crystal & system & theory & remark & quadrupole coupling C_Q of ¹¹⁵In [MHz] & field-gradient asymmetry η \\
\hline
low-density a-InGaZnO$_4$ (ρ = 4.75 g/cm³) & In atom (bonded to 5 O; to 6 O without the defect; 2.41 Å from the defect) at an O vacancy holding one H (charge +1; as H on metal; the missing O was bonded to 2 In and 1 Ga; nearest metals Ga at 1.9 Å, In at 2.4 Å, In at 2.9 Å, Zn at 3.3 Å and Zn at 4.0 Å) & r²SCAN & such values missed their lab check, which had only other elements; a learned potential made the glass & 211 & 0.29 \\